Simulation summary

Within HSE06, O₆Pb₂ScTa (P4/mmm, no. 123) is found to have a computed band gap of 3.18 eV.

Ni2MnTaO6 (R3) was studied in r2SCAN, where its computed band gap equals 0.00 eV.